Computed values

crystal  symmetry  system  functional  result  experiment
MgCdZn2S4 (magnesium cadmium zinc sulfide)  I-42m, no. 121  temperature: 500  r²SCAN  c-axis lattice thermal conductivity at 500 K from the Boltzmann transport equation with r2SCAN 5.54 W/(m K)  -
GaSiO3  P21, no. 4  temperature: 300  HSE06  largest principal value of the lattice thermal conductivity tensor at room temperature (HSE06) 4.26 W/(m K); average lattice thermal conductivity without isotope scattering at room temperature from the Boltzmann transport equation using HSE06 3.59 W/(m K); proportion of heat-carrying phonon scattering due to 4-phonon interactions at room temperature (Peierls-Boltzmann equation, HSE06 hybrid functional) 26.5 %; phonon MFP at 50% of cumulative κL at room temperature from the HSE06 Boltzmann transport equation 30.8 nm; lattice contribution to the a-axis thermal conductivity at room temperature (HSE06 + BTE) 3.40 W/(m K); phononic thermal conductivity κph parallel to the crystallographic b axis at room temperature from the BTE at the HSE06 level 4.26 W/(m K)  -
pseudobrookite-type aluminium titanate  -  temperature: 300  Boltzmann equation in the hybrid HSE06  average lattice thermal conductivity at room temperature from the Boltzmann transport equation (HSE06) 11.43 W/(m K); lattice thermal conductivity along the least conductive direction at room temperature (BTE, HSE06) 10.35 W/(m K); mode-averaged relative phonon linewidth ⟨Γ/ω⟩ (HSE06 + BTE, 300 K) 2.80 %; proportion of lattice thermal conductivity due to interband phonon tunnelling at room temperature (Boltzmann transport, HSE06) 8.00 %  thermal conductivity = 2 W/(m K)
HfTaNi6  P-6m2  -  G0W0@r2SCAN  excited-electron lifetime at 2 eV from one-shot GW 7.7 fs; single-shot GW inelastic MFP of excited electrons at 2 eV 1.8 nm; single-shot GW inelastic MFP of excited electrons at 5 eV 1.0 nm; quasihole lifetime at 2 eV from one-shot GW 5.9 fs; hot-hole inelastic mean free path λh at 2 eV from one-shot GW 0.8 nm  -
lithium orthotitanate (Li4TiO4)  Cmcm, no. 63  -  r2SCAN+rVV10  ρ_calc 2.64 g/cc; ΔE vs. competing phases 4 meV per atom; E_coh 5.14 eV/atom  -
antiperovskite InLa3O  Pm-3m, no. 221  -  r2SCAN+rVV10  rigidity modulus 41 GPa; elastic modulus 105 GPa  -
Sn3WO6 (tin tungsten oxide)  P1, no. 1  -  r²SCAN  B0 40 GPa  -
YTi4N6 (yttrium titanium nitride)  Cmcm, no. 63  -  r²SCAN  ΔHf -1.8 eV/atom  -
Bi2NiO6  P42/mnm  -  Boltzmann equation in r2SCAN  off-diagonal share of the lattice thermal conductivity at room temperature from r2SCAN Boltzmann transport 2.59 %; average phonon broadening relative to mode frequency at room temperature from the BTE with the r2SCAN functional 1.58 %  -
Ba6AgO2  C2/m  -  HSE06  ΔHf -1.1 eV/atom  -
ZrAuCd intermetallic  P63/mmc, no. 194  -  r²SCAN  ΔHf -0.5 eV/atom  -
lanthanum(III) molybdate (La2Mo3O12)  C2/c, no. 15  -  r²SCAN  B0 59 GPa  -
Sc3AlO6 (scandium aluminum oxide)  R-3, no. 148  pair: Al Sc  a learned potential, in random cells that it relaxed and DFT didn't  MLIP ordering energy (MLIP-relaxed cells, no DFT relaxation) 94 meV per atom  -
nevskite (BiSe)  P-3m1  -  r2SCAN+rVV10  ρ_calc 7.96 g/cc; ΔE vs. competing phases 5 meV per atom; E_coh 2.98 eV/atom; N(EF) 0.06 per eV per atom  density = 8.31 g/cm³ (nevskite)
Mo5B3  I4/mcm  (001) surface  r²SCAN  electron work function 4.5 eV  -
Zr2Ge (zirconium germanide)  I4/mcm, no. 140  -  r²SCAN  magnetization M 0.0 μB per atom  -
Zr3NbC4 (zirconium niobium carbide)  R-3m, no. 166  -  r²SCAN  spread of the SC gap Δ(k) over the FS (r2SCAN, incl. any SOC correction) 31 %; defect-free London length λL 59 nm; r2SCAN superconducting coherence length in the clean limit, including any spin-orbit correction 94 nm; λep⟨(ħω)²⟩ in r²SCAN, including any correction for spin–orbit coupling 1145 meV²; r2SCAN logarithmically averaged phonon energy ħω_log, with the spin-orbit coupling correction if any 30.5 meV  -
ScRbPo2  R-3m, no. 166  -  r²SCAN  a-axis lattice thermal conductivity at room temperature (r2SCAN, phonon BTE) 2.36 W/(m K); r2SCAN lattice thermal conductivity κL in the b direction at room temperature from the phonon Boltzmann equation 2.36 W/(m K); c-axis lattice thermal conductivity at room temperature from the Boltzmann transport equation with r2SCAN 1.93 W/(m K); mean free path above which phonons carry half of the heat at room temperature (Boltzmann transport, r²SCAN) 12.8 nm; r2SCAN-BTE orientationally averaged lattice thermal conductivity at room temperature in the isotopically pure limit 2.22 W/(m K); four-phonon scattering fraction for heat-carrying modes at room temperature from the Boltzmann transport equation with r2SCAN 11.6 %  -
Sc2GeTe4  C2/m, no. 12  -  Meep, on r2SCAN with the gap of HSE06  extinction ratio of the wire grid at 193 nm 11.6 dB; transmission of the wire grid at 193 nm 24 %  -
thorium(IV) nitride (Th3N4)  R-3m, no. 166  -  Boltzmann equation in r2SCAN+rVV10  off-diagonal share of the lattice thermal conductivity at room temperature from r2SCAN Boltzmann transport 4.55 %; max-to-min anisotropy ratio of the phonon thermal conductivity at room temperature from r²SCAN BTE calculations 1.31; minimum over directions of the lattice thermal conductivity κl at room temperature from r2SCAN Boltzmann transport 5.27 W/(m K); average phonon broadening relative to mode frequency at room temperature from the BTE with the r2SCAN functional 2.80 %; direction-averaged lattice thermal conductivity κL at room temperature from dispersion-corrected r2SCAN 6.37 W/(m K)  -
In6Se7  P21/m  -  r²SCAN  ΔHf -0.6 eV/atom  -
Cd2ZnSe3  Imm2  -  AMSET without the carriers' screening of phonons (r2SCAN's bands fitted to HSE06's, with spin-orbit coupling)  electron mobility at 900 K (AMSET) 95 cm²/(V s); maximum n-type power factor at 900 K (AMSET) 4.8 μW/(cm K²); AMSET thermopower at n = 10¹⁹ cm⁻³ and T = 900 K -189 uV/K; peak n-type ZT at 900 K with an assumed lattice thermal conductivity 0.34; second-best-axis μn at 900 K computed with AMSET 96 cm²/(V s); intrinsic electron–polar-phonon scattering rate at 900 K 121.5 per ps  -
Bi2SeS2  R-3m, no. 166  -  r2SCAN's bands fitted to HSE06's (with spin-orbit coupling)  input bandgap (HSE06+SOC) 0.68 eV  -
Ni3PdSi4 (nickel palladium silicide)  Pm, no. 6  -  r²SCAN  rigidity modulus 81 GPa; elastic modulus 212 GPa  -
HgCd2S3 (mercury cadmium sulfide)  Cmc21, no. 36  temperature: 300, bands: hse06, carriers: holes, doping: 19  AMSET without the carriers' screening of phonons (r2SCAN's bands fitted to HSE06's, with spin-orbit coupling)  p-type Seebeck coefficient S (10¹⁹ cm⁻³, 300 K, AMSET) 350 uV/K; peak thermoelectric power factor (PF) for holes calculated with AMSET at room temperature 5.9 μW/(cm K²); maximum p-type power factor along the best axis at room temperature from AMSET 6.4 μW/(cm K²); AMSET peak σS² along the most favorable axis divided by σS² along the least favorable axis at equal p-type doping and 300 K 1.1; p-type zT_max at room temperature for an assumed κ_lat 0.13  -
BaLu2Te4 (barium lutetium telluride)  Pnma, no. 62  -  r2SCAN+rVV10  rigidity modulus 26 GPa; elastic modulus 65 GPa  -
Ti2SnO6 (titanium tin oxide)  P42/mnm, no. 136  spin-restricted  r²SCAN  ρ_calc 5.22 g/cc; E_coh 6.08 eV/atom  -
NaMgScMoO6  P21  -  r²SCAN  V/N 11 Å³/atom  -
Mg2Ga2S5  P-3m1  -  r2SCAN+rVV10  highest directional κL at room temperature (r2SCAN+vdW) 14.1 W/(m K)  -
Pt2Ge3  Pnma  (410) surface  r²SCAN  electron work function 4.8 eV  -
Sc2GaTe (scandium gallium telluride)  Cmcm, no. 63  temperature: 300, grain: 20, mass of: Sc, mass: 167.3  Boltzmann equation in the hybrid HSE06, with Sc's mass set to 167.3  phonon ⟨Γ/ω⟩ at room temperature (HSE06, BTE, modified mass for one element) 1.12 %; wave-like tunneling fraction of κL at room temperature from the HSE06 Boltzmann transport equation with one element's atomic mass altered 2.25 %; proportion of heat-carrying phonon scattering due to 4-phonon interactions at room temperature (Peierls-Boltzmann equation, HSE06 hybrid functional, one element assigned a different mass) 9.0 %; median mean free path for heat conduction at room temperature from the phonon Boltzmann equation with HSE06 and a modified mass for one element 25.8 nm  -
zinc-blende BeS  F-43m  -  r2SCAN+rVV10, Reuss's bound at 300 K  r2SCAN Reuss-averaged bulk modulus at room temperature 95.4 GPa  bulk modulus = 105 GPa